Calculated properties

formula; system; method; remark; integrated IR absorption intensity per cell, polarised along the surface normal [km/mol]
α-cristobalite SiO2(101) surface with 4.9 single silanol groups per nm²; "band of the bend of OH bonded to Si (the higher in wavenumber of 2 such; one mode per cell) at the reacting site before the step O-Ru(C5H5)* + H2O + H2O → O-Ru(OH)* + CpH + H2O (earlier: RuCp2 binds at O-H and loses Cp as CpH), 1.6 nm² surface cell"; PBEsol; not checked against measurements; 34